Formula	System	Theory	Remark	O-Ru bond distance [Å]	O–P bond length to the surface [Å]	O–In bond length to the surface [Å]	Height relative to the topmost heavy atom of the surface before adsorption [Å]
bare InP(110)	O atom (in O3Ru; bonded to Ru, and to P and In of the surface) of reacted RuO4 (split into O3Ru (on In and P) and O (on In and P)), coverage 0.68 per nm²	r2SCAN+rVV10	other products may be lower	2.06	1.62	2.22	-0.6